{"formula": "Ce-substituted Pca2₁ ZrO2, 12.5% of cation sites", "case": "(111) epitaxial film, biaxial strain of +2%, alloy modelled by one Zr28Ce4O64 SQS, spatially uniform switching via a tetragonal structure", "xc": "r2SCAN+rVV10", "transition-state cell volume normalized per cation site [Å³]": 35.45, "calculated band gap (at the transition state) [eV]": 2.4}
{"formula": "regular Si-O bond near the interface of SiO2 on relaxed Si0.25Ge0.75(001)", "case": "2.1 Å into the amorphous SiO2 from interface 1, total charge 0, reaction: among the atoms of Si-O + H2, a step that breaks Si-O and H-H and forms Si-H and O-H", "xc": "r2SCAN+rVV10", "remark": "one path at one site in one model; a more direct path may be much lower; not checked against measurements", "forward activation energy [eV]": 3.06, "energy of the transition state relative to the final state [eV]": 1.15}
{"formula": "free-standing (201) slab of antipolar orthorhombic (Pbca) ZrO2 with 12 cation layers", "case": "indexing cell: 10.1 × 5.3 × 5.1 Å, adsorbates: none", "xc": "one-shot HSE06 on r2SCAN+rVV10 orbitals and geometries", "remark": "not checked against measurements", "surface energy γ (mean of both faces) [J/m²]": 1.4, "total energy relative to the bulk m-phase (P21/c) [meV per cation]": 336.9, "ΔE_bulk of the parent phase relative to the m-phase (P21/c) [meV per cation]": 54.5}
{"formula": "silicon carbide", "sg": "F-43m, no. 216", "case": "[100] tensile test at a constant confining pressure of 4 GPa, other stresses relaxed, stress and strain measured from the hydrostatically compressed state", "xc": "HSE06 on r2SCAN geometries", "remark": "on a coarse k-mesh that may miss the band edges", "Eg at the highest stress reached with r2SCAN [eV]": 0.06}
{"formula": "near-interfacial V_O defect with one Cl atom added, a-HfO2 on a-SiO2", "case": "1.2 Å from interface 1 on the amorphous HfO2 side", "xc": "HISS", "remark": "one site in one model; includes a wider rearrangement of the stack; not checked against measurements", "binding energy with respect to atomic Cl (positive = exothermic binding), q = +1 → +1 [eV]": 5.04}
{"formula": "substrate-free Hf0.5Zr0.5O2 film 8 cation layers thick, cut parallel to the (112) plane of the tetragonal P42/nmc crystal", "case": "1 O replaced (2 Cl for each) per 37 Å² surface cell per side, layer-by-layer Hf/Zr ordering, indices of the 3.6 × 3.6 × 5.2 Å bulk cell", "xc": "r2SCAN+rVV10", "remark": "not checked against measurements; it may have no barrier to the lower form; only metastable", "average Bader charge per cation in cation layer 1 from the higher-E_vac surface [e]": 2.61, "average Bader charge per cation in cation layer 2 from the higher-E_vac surface [e]": 2.66, "average Bader charge per cation in cation layer 3 from the higher-E_vac surface [e]": 2.68, "average Bader charge per cation in cation layer 4 from the higher-E_vac surface [e]": 2.68, "average Bader charge per cation in cation layer 5 from the higher-E_vac surface [e]": 2.67, "average Bader charge per cation in cation layer 6 from the higher-E_vac surface [e]": 2.68}
{"formula": "reaction Ir(MeCp)(cod)* → Ir(cod)* + (MeCp)* on Ir(111) precovered with 5.6 CO per nm²", "case": "1.61 nm² cell, cod: 1,5-cyclooctadiene", "xc": "rev-vdW-DF2", "remark": "DFT didn't follow the whole path", "stretched Ir-C bond length in the TS geometry (bond breaking) [Å]": 2.16, "magnitude of the imaginary frequency at the transition state in the rigid-slab approximation [cm⁻¹]": 31, "q_ads(TS), net Bader charge [e]": 0.51, "ZPE correction to the forward barrier [eV]": -0.06}
{"formula": "amorphous oxide of In and Ga in the atomic ratio 1:5", "case": "Ga atom (neighbours O at 1.82, 1.87, 1.88 and 1.89 Å; nearest metal Ga at 2.89 Å; 6.57 Å from the defect) at an O vacancy holding one H (charge 0; as H on metal; the missing O was bonded to 1 In and 2 Ga; nearest metals Ga at 1.8 Å, Ga at 2.2 Å, In at 2.2 Å, Ga at 2.9 Å and Ga at 3.3 Å)", "xc": "r²SCAN", "remark": "not checked against measurements; a learned potential made the glass; it may ionize in a larger cell; this method's Ga and In couplings were 30 to 70% too small in two measured radicals; the isotropic part lacks core polarization; this form is never the stable one in HSE06", "⁶⁹Ga Fermi-contact hyperfine constant [MHz]": 131, "principal value of A(⁶⁹Ga) with the smallest magnitude [MHz]": 128, "⁶⁹Ga hyperfine tensor eigenvalue of second-largest magnitude [MHz]": 128, "largest-magnitude principal value of the ⁶⁹Ga hyperfine tensor [MHz]": 136}
{"formula": "zinc-blende gallium(III) arsenide", "case": "sulfur-on-arsenic substitution next to a hydrogen interstitial (S_{As}–H_{i}), charge +1, spin 1/2, about C3v symmetry, nucleus: Ga with 4 As at 2.44 to 2.45 Å, 5.86 Å from the atom with the most spin, mean of 3 alike", "xc": "HSE06", "remark": "this charge is never the stable one; the isotropic part lacks core polarization", "isotropic hf interaction constant a of ⁶⁹Ga [MHz]": 18.6, "b(⁶⁹Ga) (axial hf term, A∥ = a + 2b) [MHz]": 1.30}
{"formula": "HfO2 (polar orthorhombic Pca2₁) doped with Gd on 6.25% of the cation sublattice and charge-balanced by vacancies on 1.56% of O sites", "case": "on a (001) polar-phase template at -2% epitaxial strain, in its own energetically favored orientation, one Hf30Gd2O63 quasirandom configuration", "xc": "r²SCAN", "remark": "not checked against measurements", "shortest edge length of the pseudo-cubic unit cell [Å]": 4.948, "intermediate pseudocubic lattice parameter [Å]": 5.162, "pseudocubic long-axis length [Å]": 5.288}
{"formula": "the reaction SiH2I2* → SiHI2* + H* on Si/Ti-terminated C54-TiSi2(131) (axes a < b < c)", "xc": "rev-vdW-DF2", "remark": "this method missed its lab check; an adsorbate has partly split; it probably has a faster way to split", "reaction barrier measured from the adsorbed reactant [eV]": 0.33}
{"formula": "atomic O adlayer on the Al-terminated RuAl(100) surface", "case": "θ_O = 5.6 atoms/nm²", "xc": "r2SCAN+rVV10 on rescaled rev-vdW-DF2 geometries", "remark": "the same calculation in rev-vdW-DF2 missed its lab check on pure metals", "per-O average adsorption energy relative to gaseous H2O minus gaseous H2, negative if exothermic [eV]": -1.16}
{"formula": "amorphous 1:4:1 indium-gallium-zinc oxide", "case": "O atom (neighbours Ga at 1.85 Å (which has 4 O), Ga at 1.87 Å (4 O), Ga at 1.91 Å (5 O); 2.41 Å from the defect) at an O vacancy (charge +2; the missing O was bonded to 1 In and 3 Ga; nearest metals Ga at 2.1 Å, Ga at 2.2 Å, Ga at 2.3 Å, In at 2.5 Å and Ga at 3.1 Å), broadening of 1 eV, energy axis shifted so the ZnO peak matches experiment", "xc": "r2SCAN with half a core hole", "remark": "not checked against measurements; a learned potential made the glass; includes a lasting rearrangement of the glass", "O K-edge σ_abs at peak 1 of 2 [Mb]": 1.04, "O K-edge absorption cross section at the 2nd of 2 peaks [Mb]": 1.16}
{"formula": "amorphous InGaZnO4 (cooled at 3 K/ps)", "case": "O atom (of a hydroxyl; neighbours Zn at 2.08 Å (which has 3 O), In at 2.15 Å (6 O), In at 2.43 Å (6 O); H at 0.968 Å; 0.97 Å from the defect) at interstitial H (charge -1; as a hydroxyl; nearest metals Zn at 2.5 Å, In at 2.6 Å, In at 2.7 Å, In at 2.7 Å and In at 2.7 Å)", "xc": "r2SCAN ΔSCF", "remark": "a learned potential made the glass; metals trap two of the electrons, and in HSE06 such forms are almost never as stable as charge +1; includes a lasting rearrangement of the glass; without the cell's charged background, about 0.2 eV higher per unit of positive charge", "ΔEB(O 1s) with respect to the pristine-film O average [eV]": 1.49}
{"formula": "clean Ge(100)-p(2×2) with buckled dimers", "case": "C atom (bonded to 3 H and Ga; one of 3 alike) of intact adsorbed GaMe3, at a coverage of 0.78/nm²", "xc": "PBEsol ΔSCF on r2SCAN+rVV10 geometries", "remark": "not checked against measurements; at best metastable, as a reacted form is lower", "C 1s core-level shift relative to C bonded to 3 H and Ga in gas-phase GaMe3 [eV]": -2.20}
{"formula": "amorphous oxide of In and Ga in the atomic ratio 2:1", "case": "Ga atom (neighbours O at 1.90, 1.95, 1.97, 2.00, 2.14 and 2.22 Å; nearest metal Ga at 2.89 Å; 2.63 Å from the defect) at interstitial H (charge +1; as a hydroxyl; nearest metals In at 2.6 Å, Ga at 2.6 Å, In at 2.7 Å, In at 2.8 Å and In at 3.5 Å)", "xc": "r²SCAN", "remark": "not checked against measurements; a learned potential made the glass; without the cell's charged background, about 0.2 eV higher per unit of positive charge; with the core hole its sign may differ", "initial-state Ga 1s core-level binding energy shift relative to the Ga average in the defect-free film [eV]": 0.16, "initial-state contribution to the Ga 1s binding energy shift, referenced to the same atom with no defect present [eV]": 0.29}